Computed values

Calculations on a (110)-oriented film of indium(III) arsenide (approximately 9 Å thick, with Sb on the outermost As sites) with PBEsol yield an ionization energy of 4.47 eV. Calculations on the (110) facet of antifluorite lithium selenide (#225) (8.5 Å thick) with RPBE yield an ionization energy of 4.96 eV. With r2SCAN+D3(BJ), we obtain for a freestanding sheet of CdI2-type hafnium disulphide (2L) an ionization energy of 6.68 eV. Measurements on In2O3 (Ia-3) find an ionisation energy of 8.15 eV. Calculations on the (0001) facet of rh-indium sesquioxide (9.8 Å thick) with PBE yield an ionization energy of 6.38 eV. With PBE, we obtain for the (11-20) facet of rhombohedral TlSbPBr (#160) (6.0 Å thick) an ionization energy of 4.93 eV. With r2SCAN+D4, we obtain for a freestanding sheet of In$_3$GaS$_4$ (remark: doubtful) an ionization energy of 6.70 eV. In the lab, AlN (P63mc) shows an ionisation energy of 9.5 eV (air-exposed epitaxial film, unchanged after sputter and anneal, synchrotron ARUPS). With PBEsol, we obtain for the (110) facet of cubic aluminum nitride (#216) (10.8 Å thick) an ionization energy of 5.64 eV. Calculations on a freestanding sheet of matlockite-type bismuthyl iodide (2L) with r2SCAN+D3(BJ) yield an ionization energy of 6.58 eV. Calculations on a (110)-oriented film of YSc$_2$N$_3$ (≈9-Å-thick layer, film plane {100} in the underlying cubic frame) with r2SCAN+D3(BJ)-ATM yield an ionization energy of 3.24 eV. Calculations on the (100) surface of MgZn4SeTe4 (Imm2) (4.4 Å film) with PBEsol yield an ionization energy of 5.49 eV. With HSE06@PBE, we obtain for the (100) facet of orthorhombic MgZn$_4$S$_5$ (#44) (3.8 Å thick) an ionization energy of 7.06 eV. With r2SCAN, we obtain for the (100) facet of orthorhombic HZO (#65) (13.7 Å thick) an ionization energy of 7.70 eV. In the lab, GaP (F-43m) shows an ionisation energy of 5.86 eV. Calculations on the (10-10) facet of wurtzite gallium(III) phosphide (#186) (13.4 Å thick) with PBE yield an ionization energy of 5.22 eV. Calculations on a freestanding sheet of monoclinic arsenic(III) telluride (#12) (3L) with PBE+D3(BJ) yield an ionization energy of 4.70 eV. Calculations on a freestanding sheet of HfZrN$_2$Cl$_2$ with PBEsol yield an ionization energy of 6.62 eV. Calculations on the (010) facet of orthorhombic In$_3$PSb$_2$ (#44) (20.1 Å thick) with HSE06+D3(BJ) yield an ionization energy of 4.92 eV.